When the reaction Ru(C2H5)Cp(CO)2* + H* → RuCp(CO)2* + C2H6* on Ru(0001) is calculated with rev-vdW-DF2 (remark: this method missed its lab check), the transition-state energy relative to the separately adsorbed reactants is 1.18 eV.